At the r2SCAN meta-GGA level, orthorhombic VMnCoPt in Pmmm, No. 47 (remark: doubtful) shows an average DOS within approximately ±0.2 eV of the Fermi level of 0.552 states/eV per atom, a ⟨v<sub>F</sub>⟩ of 3.598 10⁵ m/s, an electron spin polarization in an energy window around E<sub>F</sub> of -79.68 %, a modulus of rigidity (Hill average) of 93.93 GPa, a Young's modulus (Voigt–Reuss–Hill average) of 236.2 GPa and a maximum spin magnetic moment on a single atom of 3.513 Bohr magnetons.

According to vdW-DF2, cubic MnCoPtAl in F-43m, No. 216 has an average DOS within approximately ±0.2 eV of the Fermi level of 0.206 states/eV per atom, a ⟨v<sub>F</sub>⟩ of 7.805 10⁵ m/s, an electron spin polarization in an energy window around E<sub>F</sub> of 94.95 % and a maximum spin magnetic moment on a single atom of 3.460 Bohr magnetons.

At the DFT (PBEsol) level, tetragonal MoPt<sub>4</sub> in I4/m, No. 87 (-1.2% equibiaxial strain in (001)) shows an average DOS within approximately ±0.2 eV of the Fermi level of 0.898 states/eV per atom, an E(ε) − E(0) of 5.732 meV/atom and a mean biaxial stress (tension positive) of -5.171 GPa.

According to MS-PBEl, Ca₂S₂SeTe in Pmm2, orthorhombic has an average DOS within approximately ±0.2 eV of the Fermi level of 0.317 states/eV per atom.

At the r2SCAN meta-GGA level, cubic NiSi<sub>2</sub> in Fm-3m, No. 225 (-0.75% equibiaxial strain in (001)) shows an average DOS within approximately ±0.2 eV of the Fermi level of 0.273 states/eV per atom, a ⟨v<sub>F</sub>⟩ of 6.710 10⁵ m/s, an E(ε) − E(0) of 0.208 meV/atom and a mean biaxial stress (tension positive) of -0.680 GPa.

According to HSE06 hybrid DFT, tetragonal Fe<sub>5</sub>Co<sub>3</sub> in I4/mmm, No. 139 has an average DOS within approximately ±0.2 eV of the Fermi level of 0.294 states/eV per atom, an electron spin polarization in an energy window around E<sub>F</sub> of -25.24 % and a maximum spin magnetic moment on a single atom of 3.249 Bohr magnetons.

According to BEEF-vdW, YPt3B2 in P6/mmm (on the lattice of YRu3B2) has an average DOS within approximately ±0.2 eV of the Fermi level of 0.610 states/eV per atom.

At the HSE06 hybrid DFT level, orthorhombic Ca<sub>4</sub>Cu<sub>3</sub>Zn in Pmm2, No. 25 shows an average DOS within approximately ±0.2 eV of the Fermi level of 0.470 states/eV per atom.

At the TASK level, tetragonal V<sub>5</sub>S<sub>4</sub> in I4/m, No. 87 (-1.2% equibiaxial strain in (100)) shows an average DOS within approximately ±0.2 eV of the Fermi level of 0.549 states/eV per atom.

At the BLYP level, orthorhombic Zr<sub>2</sub>TiGe<sub>6</sub> in C222, No. 21 shows an average DOS within approximately ±0.2 eV of the Fermi level of 0.531 states/eV per atom.

According to DFT-LDA, PtNi2Si in I-4m2 has an average DOS within approximately ±0.2 eV of the Fermi level of 0.656 states/eV per atom and a ⟨v<sub>F</sub>⟩ of 3.625 10⁵ m/s.

At the HSE12 level, δ-Al3Ni2 in P-3m1 (+1.5% shear strain between [1-100] and [0001]) shows an average DOS within approximately ±0.2 eV of the Fermi level of 0.186 states/eV per atom.

At the AM05 level, tetragonal KScRu<sub>2</sub>O<sub>6</sub> in P4/mmm, No. 123 (at 6 gigapascals) shows an average DOS within approximately ±0.2 eV of the Fermi level of 0.586 states/eV per atom.

At the r2SCAN meta-GGA level, C49 ZrSi<sub>2</sub> (uniaxial strain ε = +1.5% along [100]) (remark: doubtful: the k-mesh, or the interpolation on it, may be too coarse) shows an average DOS within approximately ±0.2 eV of the Fermi level of 0.246 states/eV per atom.

At the DFT (PBEsol) level, tetragonal Ir<sub>8</sub>Pt in I4/mmm, No. 139 shows an average DOS within approximately ±0.2 eV of the Fermi level of 0.977 states/eV per atom, a modulus of rigidity (Hill average) of 222.4 GPa, a Young's modulus (Voigt–Reuss–Hill average) of 556.9 GPa, a c<sub>11</sub> of 688.5 GPa, a c<sub>12</sub> of 181.0 GPa and a c<sub>13</sub> of 252.6 GPa.

According to sX-LDA, Zn2InSb2 in I4/mmm has an average DOS within approximately ±0.2 eV of the Fermi level of 0.277 states/eV per atom.

At the DFT-LDA level, tetragonal CaZnBiSb in I4/mmm, No. 139 shows an average DOS within approximately ±0.2 eV of the Fermi level of 0.219 states/eV per atom.

At the r2SCAN meta-GGA level, orthorhombic Na<sub>4</sub>Al<sub>3</sub>Ge in Pmm2, No. 25 shows an average DOS within approximately ±0.2 eV of the Fermi level of 0.347 states/eV per atom.

According to DFT (PBEsol), cubic NbRu<sub>4</sub>Al in F-43m, No. 216 has an average DOS within approximately ±0.2 eV of the Fermi level of 1.107 states/eV per atom, a modulus of rigidity (Hill average) of 52.31 GPa, a Young's modulus (Voigt–Reuss–Hill average) of 146.9 GPa, a c<sub>11</sub> of 291.0 GPa, a c<sub>12</sub> of 237.1 GPa and a c<sub>44</sub> of 81.31 GPa.

At the LAK level, rhombohedral Ta<sub>2</sub>W<sub>4</sub>Mo in R-3m, No. 166 (uniaxial strain ε = +2.4% along [0001]) shows an average DOS within approximately ±0.2 eV of the Fermi level of 0.320 states/eV per atom.

According to HSE06 hybrid DFT, orthorhombic YTi<sub>2</sub>Ge<sub>4</sub> in Immm, No. 71 has an average DOS within approximately ±0.2 eV of the Fermi level of 0.391 states/eV per atom.

According to r2SCAN meta-GGA, Ti2MnFeIr2Al2 in P-4m2 has an average DOS within approximately ±0.2 eV of the Fermi level of 0.423 states/eV per atom, an electron spin polarization in an energy window around E<sub>F</sub> of -94.96 %, a maximum spin magnetic moment on a single atom of 1.447 Bohr magnetons and a local orbital moment on the most magnetic species of 0.062 Bohr magnetons.

According to DFT-LDA, rhombohedral ordered Ge<sub>0.125</sub>Si<sub>0.875</sub> in R-3m, No. 166 has an average DOS within approximately ±0.2 eV of the Fermi level of 0.443 states/eV per atom.

According to HSE06 hybrid DFT, orthorhombic Ti<sub>2</sub>Sb<sub>2</sub>TeSe in Imm2, No. 44 (at 1.5 gigapascals) has an average DOS within approximately ±0.2 eV of the Fermi level of 0.132 states/eV per atom.